formula	case	functional	remark	energy change on moving the solute from a substitutional site in bulk Cu to the segregation site [eV]
S at the Σ27(115)[1-10] STGB in fcc Cu	solute on the Cu site 0.7 Å away from the interface plane, boundary area of 1.00 nm² per solute atom	r2SCAN meta-GGA	this method missed its lab check	-0.33